{"compound": "cubic BN:Be (N_Be = 10^18.55 cm⁻³, T_growth = 1700 °C, anion share = 1)", "method": "HSE06 (33% exact exchange in cubic BN) defect energies in mass action", "base-10 logarithm of the hole concentration per cm³": 17.25, "log10 of the compensating charge concentration in cm⁻³": 12.75, "supersaturation (μ − μ_sat) [eV]": -0.0876}
{"compound": "Po", "space_group": "Pm-3m", "system": "(10-14) surface", "method": "r²SCAN+rVV10", "work function [eV]": 4.35}
{"compound": "magnesium titanium nitride MgTiN₂", "space_group": "R3̄m, No. 166", "method": "TASK", "TASK-calculated energy separation between the lowest direct gap and the fundamental gap [eV]": 1.04}
{"compound": "Ba6Sb4O9", "space_group": "P3m1", "method": "hybrid DFT (HSE06)", "calculated E_gap [eV]": 1.51}
{"compound": "potassium silver bromide KAgBr₂", "space_group": "P3m1, No. 156", "method": "r²SCAN+rVV10", "calculated E_gap [eV]": 2.52}
{"compound": "barium platinum silicide BaPtSi₃", "space_group": "I4mm, No. 107", "method": "DFT (PBE)", "enthalpy of formation [eV atom⁻¹]": -0.62}
{"compound": "rhodium gallium germanide Rh₃Ga₃Ge₄", "space_group": "Im3̄m, No. 229", "method": "DFT (r2SCAN)", "enthalpy of formation [eV atom⁻¹]": -0.45}
{"compound": "ZrO2: monoclinic ZrO2 with 3 C and 1 H added, and 2 O removed, in charge state +1, structure 6ccb96", "method": "PBEsol", "energy change from the start [eV]": 2.20}
{"compound": "barium nickel ruthenium phosphide BaNiRuP₂", "space_group": "P4/nmm, No. 129", "method": "r²SCAN+rVV10", "calculated E_gap [eV]": 0.00}
{"compound": "molybdenum chromium aluminum boride MoCrAl₂B₂", "space_group": "Amm2, No. 38", "method": "DFT (r2SCAN)", "average volume per atom [Å³ per atom]": 10.9}
{"compound": "ThRu2P2", "space_group": "I4/mmm", "method": "r²SCAN+rVV10", "enthalpy of formation [eV atom⁻¹]": -1.09}
{"compound": "K₂CN₂", "space_group": "C2/m, No. 12", "method": "DFT (r2SCAN)", "net magnetization [μ_B/atom]": 0.00}
{"compound": "T2 phase W₅SiB₂", "method": "DFT (r2SCAN)", "net magnetization [μ_B/atom]": 0.00}
{"compound": "copper aluminum telluride CuAlTe₂", "space_group": "I4̄2d, No. 122", "method": "r²SCAN+rVV10", "density ρ [g/cm3]": 5.30, "decomposition energy (negative if stable) [meV atom⁻¹]": -33, "cohesion energy [eV atom⁻¹]": 3.60, "measured": "density = 5.5 g/cm³ (chalcopyrite)"}
{"compound": "Mg-Zr-Cu-Sn compound MgZrCu₂Sn₂", "space_group": "P4̄m2, No. 115", "method": "DFT (r2SCAN)", "density ρ [g/cm3]": 6.71, "decomposition energy (negative if stable) [meV atom⁻¹]": -3, "cohesion energy [eV atom⁻¹]": 3.91, "D(EF) [per eV per atom]": 0.20}
{"compound": "Si: silicon with 2 Si and 1 Sn added, structure a9321f", "method": "PBEsol", "energy change from the start [eV]": -0.88}